Computed values

[rev-vdW-DF2] CuSnSi2O6 in R-3: ΔEf = -2.04 eV atom⁻¹
[PBEsol] Cr4AgCdSe8 in F-43m: elastic stiffness c44 = 19.16 GPa, maximum local spin moment = 2.838 μ_B, Poisson's ratio (Hill) = 0.396, polycrystalline P-wave velocity = 4.109 km/s, isotropic aggregate VS = 1.707 km/s, elastic Debye temperature θD = 207.7 K